Simulation summary

## Hg4SSe2Te (space group P3m1, No. 156), on the lattice of Cd4SSe2Te
PBEsol results
computed energy band gap: 0.00 eV

## RhRb3H6 (space group Fm-3m, No. 225), -1.6% uniaxial strain along [110]
PBEsol results
computed energy band gap: 2.98 eV

## Ag2MgSiTe4 (space group I-42m, No. 121), -2% biaxial strain in the (100) plane
HSE06 results
computed energy band gap: 1.37 eV

## ordered Sn0.125Si0.875 (space group I-42m, No. 121), at 1 GPa
HSE06 results
computed energy band gap: 1.00 eV

## TiIrRhSn (space group I-4m2)
PBEsol+DMFT results
computed energy band gap: 0.00 eV

## AlHgPSe (space group R3m, No. 160)
WC results
computed energy band gap: 0.51 eV

## Sc2ZrGaO (space group P4/mmm)
PBEsol results
computed energy band gap: 0.00 eV

## GaAs (space group P42/mnm, No. 136), +3.6% biaxial strain in the (001) plane
evGW0@r²SCAN results
computed energy band gap: 0.88 eV
experimental value: unstrained GaAs (phase not stated): band gap = 1.43 eV (E0 gap)

## Al3AuAg2Zr3 (space group P-62m, No. 189)
vdW-DF-cx results
computed energy band gap: 0.00 eV

## PbSn2Si5 (space group P-42m, No. 111), on the lattice of Sn2GeSi5
HSE06 results
computed energy band gap: 0.50 eV

## Ta2HfSc3P6 (space group C2/m, No. 12), on the lattice of Sc3HfZr2P6
r2SCAN results
computed energy band gap: 0.00 eV

## AlAgTa (space group I4mm, No. 107)
HSE03 results
computed energy band gap: 0.00 eV

## Pd3Co (space group I4/mmm, No. 139)
optB86b-vdW results
computed energy band gap: 0.00 eV

## Ca4LaYN4 (space group P2/m)
PBEsol results
computed energy band gap: 0.00 eV

## RuNiCaGe2 (space group I-4m2, No. 119)
HSE06 results
computed energy band gap: 0.00 eV

## Na3WO3F3 (space group R3), +2.4% uniaxial strain along [0001]
LDA results
computed energy band gap: 4.53 eV